HSE06 hybrid DFT predicts that orthorhombic Rh₅Ti (space group Cmmm) (-2% uniaxial strain along [001]) (remark: without LO-TO splitting) has a highest optical phonon frequency at Γ of 272 cm-1. HSE06 hybrid DFT predicts that trigonal RbCs₂Br₃ (space group P-3m1) has a formation energy from the elements of -2.0 eV per atom. r2SCAN+SOC predicts that VAu3 (space group P4/nmm) has a volume of 16 Å³ per atom. r2SCAN meta-GGA gives trigonal Be₂CaP₂ (space group P-3m1) (on the lattice of SrBe2P2) an average nearest-neighbor distance ⟨dNN⟩ of 2.428 Å and a mean Ca-site bond distance (CN = 6) of 2.972 Å. HSE06 hybrid DFT gives rhombohedral V₂Nb₂C₃ (space group R3m) (remark: doubtful: it includes the strain energy of another functional's geometry) a formation energy from the elements of -0.6 eV per atom. GFN1-xTB (tight binding) gives trigonal SnSi₆C (space group P3m1) (at 5 GPa) a volume of 19 Å³ per atom. mBEEF predicts that tetragonal GaMoAs (space group P4/nmm) has an electronic DOS in a window of about ±0.2 eV centered on the Fermi energy of 0.100 states/eV per atom. PBEsol+D3(BJ) predicts that orthorhombic PF₃ (space group Ama2) (at 1.5 GPa) (remark: without LO-TO splitting) has a highest optical phonon frequency at Γ of 792 cm-1. r2SCAN-L predicts that monoclinic Bi₃Ni₂Fe₂Zr₄Sb (space group C2) (remark: doubtful: it includes the strain energy of another functional's geometry) has a formation energy from the elements of -0.4 eV per atom. rev-vdW-DF2 predicts that tetragonal AlInNi₂Pt₂Ti₂ (space group P-4m2) (-1% uniaxial strain along [001]) has a computed bandgap of 0.0 eV. r2SCAN meta-GGA predicts that orthorhombic NiLaC₂ (space group Amm2) has a bulk modulus B of 140 GPa. r2SCAN+D3(BJ)-ATM gives orthorhombic PtGe (+3% biaxial strain in the (001) plane, other dimensions held) an electronic DOS in a window of about ±0.2 eV centered on the Fermi energy of 0.242 states/eV per atom, a strain-induced change in total energy of 31.00 meV per atom and a mean in-plane stress σ∥ (positive = tensile) of 9.314 GPa. PET-OMat-S (machine-learned potential) gives BaZnAg3 (space group I4mm) a C44 of 13.31 GPa, a ν (Hill average) of 0.382, a longitudinal sound velocity vl (polycrystalline) of 3.007 km s⁻¹, a polycrystalline transverse sound velocity of 1.312 km s⁻¹ and a θD^el of 151.1 K. SevenNet-l3i5 (machine-learned potential) predicts that tetragonal CrBa₂O₄ (space group I4/mmm) has a lowest q = 0 optical phonon frequency ν_opt (minus sign if imaginary) of -119.3 cm-1. r2SCAN meta-GGA gives MAX-phase AlTi₂N (+2.25% shear strain between [0001] and [11-20]) an electronic DOS in a window of about ±0.2 eV centered on the Fermi energy of 0.445 states/eV per atom, a strain-induced change in total energy of 2.873 meV per atom and a shear stress τ of 3.136 GPa. r2SCAN meta-GGA predicts that trigonal Ti₂S (space group P-3m1) has an electron-phonon resistivity at 300 K of 35 micro-ohm cm. Experimentally, Ti2S (Pnnm) has a resistivity of 300 μΩ cm (293 K).